Simulation summary

Formula & System & Method & Remark & Result \\
\hline
the aqueous cleavage of the Si-O bond of Si(CH3)(OH)2-OSiH3 (a cluster model of a low-k organosilicate) by water (helped by F⁻) & 3 further explicit waters, etchant at 1 mol/L, associative path & ωB97M-V/SMD//B3LYP-D4 & this method missed its lab check & activation free energy at 25 °C (largest rise from the reactants or any earlier minimum) 85.8 kJ mol⁻¹; per-bond log10 TST rate (rate in s⁻¹) for 1 M etchant at T = 25 °C -2.2; dilute-limit log k at 25 °C (k = second-order Eyring rate constant per bond in M⁻¹ s⁻¹) -2.2 \\
Si-O bond cleavage of SiH$_3$-OH by aqueous OH⁻ & 3 added explicit waters, c(etchant) = 1 mol/L, along the associative path & ωB97M-V/SMD//B3LYP-D4 & this method missed its lab check & activation free energy at 25 °C (largest rise from the reactants or any earlier minimum) 50.4 kJ mol⁻¹; per-bond log10 TST rate (rate in s⁻¹) for 1 M etchant at T = 25 °C 4.0; dilute-limit log k at 25 °C (k = second-order Eyring rate constant per bond in M⁻¹ s⁻¹) 5.9 \\
aqueous cleavage of the Si-O bond of Si(OH)3-OGe(OH)3 (a cluster model of SiGe's oxide) by HF with H3PO4 & 3 additional explicit water molecules, 1 M preassociated etchant, associative pathway & r2SCAN-D4/SMD//B3LYP-D4 & this method missed its lab check & activation free energy at 25 °C (largest rise from the reactants or any earlier minimum) 41.8 kJ mol⁻¹; lg(k/s⁻¹) per bond from Eyring theory at 25 °C and c(preassociated etchant) = 1 mol/L 5.5 \\
wet-etch step in which HF in water breaks the Hf-O bond of the HfO$_2$ cluster model Hf(OH)$_3$-OHf(OH)$_3$ & 6 extra explicit H2O, [etchant] = 1 M, incoming ligand coordinates to the metal first & ωB97M-V/C-PCM//B3LYP-D4 & this method missed its lab check; the metal has fewer neighbors than in many solids, so may react far more easily than its film; the metal may hold too few waters; ωB97M-V's barriers on metals are below measured ones; forms with a further bridge, which can be much lower, were left out & activation free energy at 25 °C (largest rise from the reactants or any earlier minimum) 42.1 kJ mol⁻¹; per-bond log10 TST rate (rate in s⁻¹) for 1 M etchant at T = 25 °C 5.4 \\
the aqueous cleavage of the Si-Si bond of Si(SiH3)(OH)2-SiH3 (a cluster model of silicon) by HF2⁻ & 2 further explicit waters, etchant at 1 mol/L, associative path & PBE0-D3(BJ)/SMD//B3LYP-D4 & this method missed its lab check & activation free energy at 25 °C (largest rise from the reactants or any earlier minimum) 57.3 kJ mol⁻¹; per-bond log10 TST rate (rate in s⁻¹) for 1 M etchant at T = 25 °C 2.7 \\
Si–O bond cleavage in Si(OSiH$_3$)$_3$-OSiH$_3$ (a cluster model of SiO$_2$) by H$_2$F$_3$⁻ in aqueous solution & 3 added explicit waters, c(etchant) = 1 mol/L, along the associative path & r2SCAN-D4/SMD//B3LYP-D4 & this method missed its lab check & activation free energy at 25 °C (largest rise from the reactants or any earlier minimum) 51.7 kJ mol⁻¹; per-bond log10 TST rate (rate in s⁻¹) for 1 M etchant at T = 25 °C 3.7 \\
Ge-H bond cleavage of cluster GeH(SiH$_3$)$_2$-H (SiGe model) by OH⁻(aq) with N(CH$_3$)$_4$⁺(aq) & 3 more explicit waters, c(etchant) = 1 mol/L, etchant preassembled, direct reaction with no adduct, alternative to the lowest route found & PBE0-D3(BJ)/SMD//B3LYP-D4 & this method missed its lab check; ωB97M-V's barriers for Ge and SiGe are far above those from measured etch rates & activation free energy at 25 °C (largest rise from the reactants or any earlier minimum) 119.6 kJ mol⁻¹ \\
aqueous oxidation of the Si-As bond of SiH2(OH)-AsH2 (a cluster model of arsenic-doped silicon) by H2O2 with HCl & cluster + 3 explicit waters, 1 mol dm⁻³ etchant as a preassociated complex, competing non-lowest path, multistep oxidation & ωB97M-V/SMD//B3LYP-D4 & this method missed its lab check & activation free energy at 25 °C (largest rise from the reactants or any earlier minimum) 90.6 kJ mol⁻¹ \\
Si-O bond hydrolysis in Si(OH)$_3$-OPO(OH)$_2$ (cluster model of phosphosilicate glass) in water with NH$_3$ assistance & 3 additional explicit water molecules, 1 M etchant, associative pathway, not the lowest path found & LC-ωPBE-D3(BJ)/SMD//B3LYP-D4 & this method missed its lab check & activation free energy at 25 °C (largest rise from the reactants or any earlier minimum) 50.2 kJ mol⁻¹ \\
aqueous-phase reaction Si(CF$_3$)(OH)$_2$-OSiH$_3$ + HF breaking the Si-O bond (cluster model of a low-k film or silane monolayer) & 3 added explicit waters, c(etchant) = 1 mol/L, along the associative path & PBE0-D3(BJ)/SMD//B3LYP-D4 & this method missed its lab check & activation free energy at 25 °C (largest rise from the reactants or any earlier minimum) 32.5 kJ mol⁻¹; per-bond log10 TST rate (rate in s⁻¹) for 1 M etchant at T = 25 °C 7.1 \\
aqueous In–Sb oxidation reaction between Br$_2$ and the InCl$_2$(H$_2$O)–SbH$_2$ molecular cluster model of InSb & microsolvated by 3 additional waters, etchant at 1 mol L⁻¹, alternative to the lowest-energy path found, oxidation in a single step & ωB97M-V/SMD//B3LYP-D4 & this method missed its lab check; the metal has fewer neighbors than in many solids, so may react far more easily than its film; the metal may hold too few waters; ωB97M-V's barriers on metals are below measured ones & activation free energy at 25 °C (largest rise from the reactants or any earlier minimum) 35.7 kJ mol⁻¹ \\
H$_3$O⁺ attack on SiH(OH)$_2$-SiH$_3$ (a molecular model of silicon) in water with hydrolysis of the Si–Si bond & 3 additional explicit water molecules, 1 M etchant, associative pathway, not the lowest path found & PBE0-D3(BJ)/SMD//B3LYP-D4 & this method missed its lab check; probably too high, as the hydronium must stay beside the bond & activation free energy at 25 °C (largest rise from the reactants or any earlier minimum) 147.7 kJ mol⁻¹ \\
oxidation of the silicon model compound SiH(SiH$_3$)(OH)–H at the Si–H bond with AcOOH in water & microsolvated by 3 additional waters, etchant at 1 mol L⁻¹, alternative to the lowest-energy path found, oxidation in a single step & ωB97M-V/SMD//B3LYP-D4 & this method missed its lab check; probably too high, as this functional overestimates saddles with a long O-O bond & activation free energy at 25 °C (largest rise from the reactants or any earlier minimum) 134.2 kJ mol⁻¹ \\
the aqueous cleavage of the Si-O bond of Si(OSiH3)2(O⁻)-OSiH3 (a cluster model of SiO2 in an alkali) by HF with H3O⁺ & 3 further explicit waters, etchant at 1 mol/L, its parts already together, associative path & PBE0-D3(BJ)/SMD//B3LYP-D4 & this method missed its lab check & activation free energy at 25 °C (largest rise from the reactants or any earlier minimum) 48.1 kJ mol⁻¹; lg(k/s⁻¹) per bond from Eyring theory at 25 °C and c(preassociated etchant) = 1 mol/L 4.4 \\
the aqueous cleavage of the Si-N bond of Si(NH2)2(OH)-N(SiH3)2 (a cluster model of silicon nitride) by H2F3⁻ & 3 further explicit waters, etchant at 1 mol/L, an alternative to the lowest path found, associative path & ωB97M-V/SMD//B3LYP-D4 & this method missed its lab check; the vibrations don't confirm a saddle; ωB97M-V's Si-N barriers are far below those from measured etch rates & activation free energy at 25 °C (largest rise from the reactants or any earlier minimum) 80.7 kJ mol⁻¹ \\
attack of F⁻(aq) that cleaves the Sn–O linkage in Sn(OH)$_3$–OSi(OH)$_3$ (a molecular model of tin silicate) & 3 extra explicit H2O, [etchant] = 1 M, incoming ligand coordinates to the metal first & ωB97M-V/C-PCM//B3LYP-D4 & this method missed its lab check; the metal has fewer neighbors than in many solids, so may react far more easily than its film; the metal may hold too few waters; ωB97M-V's barriers on metals are below measured ones; forms with a further bridge, which can be much lower, were left out & activation free energy at 25 °C (largest rise from the reactants or any earlier minimum) 41.4 kJ mol⁻¹; per-bond log10 TST rate (rate in s⁻¹) for 1 M etchant at T = 25 °C 5.5 \\
the aqueous cleavage of the Si-Si bond of Si(OH)3-SiF3 (a cluster model of silicon) by water & 3 further explicit waters, in pure water, an alternative to the lowest path found, associative path & ωB97M-V/C-PCM//B3LYP-D4 & this method missed its lab check & activation free energy at 25 °C (largest rise from the reactants or any earlier minimum) 64.9 kJ mol⁻¹ \\
Si–O bond cleavage in Si(OH)$_2$F-OSi(OH)$_3$ (a cluster model of SiO$_2$) by HF$_2$⁻ in aqueous solution & 6 added explicit waters, c(etchant) = 1 mol/L, along the associative path & ωB97M-V/C-PCM//B3LYP-D4 & this method missed its lab check & activation free energy at 25 °C (largest rise from the reactants or any earlier minimum) 35.9 kJ mol⁻¹; per-bond log10 TST rate (rate in s⁻¹) for 1 M etchant at T = 25 °C 6.5 \\
aqueous cleavage of the Si-O bond of Si(OH)3-OC(O)CH3 (a cluster model of deposited SiO2) by F⁻ & 3 added explicit waters, c(etchant) = 1 mol/L, along the associative path & ωB97M-V/C-PCM//B3LYP-D4 & this method missed its lab check & activation free energy at 25 °C (largest rise from the reactants or any earlier minimum) 24.2 kJ mol⁻¹; per-bond log10 TST rate (rate in s⁻¹) for 1 M etchant at T = 25 °C 8.6 \\
the aqueous cleavage of the Si-N bond of SiF3-N(SiH3)2 (a cluster model of silicon nitride) by two HF & 3 further explicit waters, etchant at 1 mol/L, its parts already together, an alternative to the lowest path found, associative path & PBE0-D3(BJ)/SMD//B3LYP-D4 & this method missed its lab check; ωB97M-V's Si-N barriers are far below those from measured etch rates & activation free energy at 25 °C (largest rise from the reactants or any earlier minimum) 44.0 kJ mol⁻¹ \\
aqueous reaction Si(NH$_2$)F$_2$-N(SiH$_3$)$_2$ + H$_3$PO$_4$ + H$_3$O⁺ (Si–N cleavage, silicon nitride cluster model) & 1 M pre-complexed etchant, +3 explicit H2O, associative route, alternative to the lowest route found & LC-ωPBE-D3(BJ)/SMD//B3LYP-D4 & this method missed its lab check; rough, as a constrained structure stands in for a saddle; ωB97M-V's Si-N barriers are far below those from measured etch rates & activation free energy at 25 °C (largest rise from the reactants or any earlier minimum) 42.5 kJ mol⁻¹ \\
the aqueous cleavage of the Si-Si bond of SiF3-SiH2PH2 (a cluster model of phosphorus-doped silicon) by F⁻ & 3 further explicit waters, etchant at 1 mol/L, associative path & LC-ωPBE-D3(BJ)/SMD//B3LYP-D4 & this method missed its lab check & activation free energy at 25 °C (largest rise from the reactants or any earlier minimum) 84.9 kJ mol⁻¹; per-bond log10 TST rate (rate in s⁻¹) for 1 M etchant at T = 25 °C -2.1 \\
the aqueous cleavage of the Ge-Si bond of GeH(OH)2-SiH3 (a cluster model of SiGe) by water (helped by H3PO4) & 3 further explicit waters, etchant at 1 mol/L, direct path with no adduct & PBE0-D3(BJ)/SMD//B3LYP-D4 & this method missed its lab check; ωB97M-V's barriers for Ge and SiGe are far above those from measured etch rates & activation free energy at 25 °C (largest rise from the reactants or any earlier minimum) 151.6 kJ mol⁻¹; per-bond log10 TST rate (rate in s⁻¹) for 1 M etchant at T = 25 °C -13.8 \\
reaction in water in which H$_2$SO$_5$ oxidizes the Si–H bond of SiH$_2$(SiH$_3$)–H (a molecular model of silicon) & concerted oxidation pathway, 3 extra explicit waters, 1 mol L⁻¹ pre-associated etchant & LC-ωPBE-D3(BJ)/SMD//B3LYP-D4 & this method missed its lab check; B3LYP-D4 and ωB97M-V disagree, so the saddle may be misplaced & activation free energy at 25 °C (largest rise from the reactants or any earlier minimum) 161.7 kJ mol⁻¹; lg(k/s⁻¹) per bond from Eyring theory at 25 °C and c(preassociated etchant) = 1 mol/L -15.5 \\